Calculated properties

NiPtGe₂ (P2₁/m), -1% (001) biaxial strain
functional: PBE
density of states within about 0.2 eV of the Fermi level: 0.390 states/eV per atom
energy relative to the unstrained cell: 2.182 meV/atom
mean in-plane stress, positive in tension: -2.155 GPa

Ga₃Au (Pm3̄n), at 10 gigapascals
functional: PBE
remark: doubtful
density of states within about 0.2 eV of the Fermi level: 0.383 states/eV per atom